{"formula": "a free-standing (111) film of 2 cation layers cut from monoclinic (P21/c) HfO2", "case": "with 4 H2O taken up on each face per 49 Å² cell", "xc": "r²SCAN+rVV10", "remark": "not checked against measurements", "surface stress along the cell's 7.26 Å edge (positive if tensile) [N/m]": 1.24, "surface stress perpendicular to the cell's 7.26 Å edge (positive if tensile) [N/m]": -0.45, "magnitude of the shear surface stress along the cell's 7.26 Å edge [N/m]": 0.27}